monoclinic In3Al3As4P2 [Cm, no. 8], 2 GPa / r2SCAN meta-GGA / maximum first-shell In–neighbour separation r_max: 2.649 Å / relative volume variation: -2.663 %
Na3Sc3Ga2N6 [P-6] / HSE06 hybrid DFT / theoretical direct band gap: 1.031 eV
SrTlO6Cl [P312] / MS2 / theoretical band gap: 1.57 eV
Cu5Sn4 [I4/mmm] / r2SCAN meta-GGA / volume: 17.8 Å^3/atom
trigonal Ge2HgS2Te [P-3m1, no. 164] / TM / DOS within ~0.2 eV of E_F: 0.148 states/eV per atom
monoclinic OsS2I12 [C2/m, no. 12] / r²SCAN+rVV10 (remark: doubtful: the gap is so narrow that the bands may be inverted) / hole effective mass (harmonic mean over directions): 1.043 m_0
trigonal InAlW2O8 [P-3m1, no. 164] / rSCAN / theoretical direct band gap: 4.594 eV
tetragonal MgCd2HgS4 [I-42m, no. 121], +1.6% strain along [100], no Poisson relaxation / DFT (PBEsol) / theoretical band gap: 1.07 eV